DFT results

a-GeS$_{2}$, reaction Ge-S + H2S → Ge-SH + H-S of one molecule with one Ge-S bond, at one 2.14 Å bond picked for a low transition state, with the attacked Ge bonded to 3 S, and the leaving S to 2 Ge at an angle of 100° to the bond, with the molecule beside it, before it reacts by r²SCAN+rVV10 (remark: a learned potential made the glass) → distance from the attacked Ge to the leaving S 2.19 Å, distance from the attacked Ge to the molecule's S 2.43 Å, distance from the molecule's S to the transferred H 1.39 Å, distance from the leaving S to the transferred H 3.51 Å